At the HSE06 level, rock-salt calcium oxide (Fm$\bar{3}$m) (biaxial ε$_{∥}$ = -2.4%, (110) plane) shows an electron effective mass of 0.54 m_e. When unstrained CaO (phase not stated) is measured, the electron mass is 0.68 m_e (700 to 800 K, polaron, Hall mobility).
According to BLYP, Zn$_{5}$MgS$_{4}$Se$_{2}$ (P3m1) (under 2 GPa pressure) has an electron effective mass of 0.17 m_e.
According to PBEsol, ScGaB$_{2}$N$_{4}$ (I$\bar{4}$m2) has an electron effective mass of 0.22 m_e.
At the OFR2 level, PdK$_{2}$S$_{2}$ (Cmc2$_{1}$) shows an electron effective mass of 0.80 m_e.
According to r2SCAN, BaSi$_{4}$O$_{9}$ (C2) has an electron effective mass of 0.70 m_e.
At the r2SCAN level, OsBa$_{2}$N$_{2}$ (I4/mmm) shows an electron effective mass of 0.19 m_e.
According to r2SCAN, Pb$_{4}$GeSe$_{3}$Te$_{2}$ (R$\bar{3}$m) has an electron effective mass of 0.17 m_e.
At the PBEsol level, Li7SbO6 (R3) shows an electron effective mass of 0.67 m_e.
At the r2SCAN level, PdRb$_{2}$H$_{6}$ (Fm$\bar{3}$m) shows an electron effective mass of 0.70 m_e.
At the LDA level, C10H10F6IN2P (C2/m) (-1% biaxial strain in the (100) plane) shows an electron effective mass of 2.44 m_e.
According to r2SCAN, Nb$_{2}$BaNa$_{2}$O$_{7}$ (I4/mmm) has an electron effective mass of 0.46 m_e.
According to vdW-DF-cx, Hg$_{3}$PbTeSe$_{3}$ (Cm) has an electron effective mass of 0.20 m_e.
According to r2SCAN, HfS2 (P-3m1) (on the lattice of HfSe2) has an electron effective mass of 0.77 m_e.